Calculated properties

[DFT-r2SCAN] Cs3Ag3P2 in R-3m: unit-cell parameter a = 6.398 Å, lattice parameter c = 21.57 Å, crystal density = 5.109 g/cm³, average nearest-neighbour interatomic distance = 2.928 Å
[optB88-vdW] Pb2TeBr2 in R-3m, no. 166: ΔEf = -0.93 eV/atom
[MS2] AlAuHf in F-43m, no. 216: me* = 0.30 m0
[DFT-HSE06] Ni2Ta in Fd-3m, no. 227: computed band-gap energy = 0.00 eV
[DFT-HSE06] Al2Ru in I4/mmm, no. 139: cell volume per atom = 13.6 Å^3/atom
[SevenNet-l3i5+D3(BJ) (machine-learned potential)] CsTaOBrCl3 in P1: ΔEf = -1.91 eV/atom
[MACE-MPA-0 (machine-learned potential)] As3GaN4 in P3m1, no. 156: cell volume per atom = 15.4 Å^3/atom
[SevenNet-0+D3(BJ) (machine-learned potential)] Sr4BaN2S2 in C2/m, no. 12: ΔEf = -1.29 eV/atom
[SOGGA11] zincblende MgSe in F-43m, no. 216, -1.6% equibiaxial strain in (001) (remark: doubtful: the cells may be in different spin or electronic states, so their differences needn't come from the stated change): cell volume per atom = 27.1 Å^3/atom
[DFT-r2SCAN] NaBiS2 in R3m: average lattice thermal conductivity at 300 K = 1.865 W m-1 K-1, κph(300 K) perpendicular to the c axis = 2.237 W m-1 K-1, c-axis lattice thermal conductivity at 300 K = 1.121 W m-1 K-1, isotopically pure lattice thermal conductivity κ_pure at 300 K, averaged over x, y and z = 1.865 W m-1 K-1
[PBEsol+D3(BJ)] AuKCsP in P21/m, no. 11: cell volume per atom = 28.1 Å^3/atom
[r2SCAN+D3(BJ)] Ag2BaSiS4 in I222, no. 23: computed band-gap energy = 1.34 eV [measured: Ag2BaSiS4 (tetragonal, I-42m): band gap = 2.2 eV]
[MACE-MPA-0 (machine-learned potential)] ZnCdS2 in R3m, no. 160, -0.8% uniaxial deformation along [0001]: ΔE vs. the undeformed cell = 0.419 meV atom⁻¹, σ (uniaxial, tension positive) = -0.723 GPa
[LDA+U] La2GaCoO6 in R-3, on the lattice of La2InGaO6: magnetization M = 0.40 μB/atom
[DFT (LDA)] W2CrCN2 in C2, no. 5, at a pressure of 5 GPa: magnetization M = 0.00 μB/atom
[DFT-PBEsol] Al2MgSeSTe2 in P1, no. 1: cell volume per atom = 27.5 Å^3/atom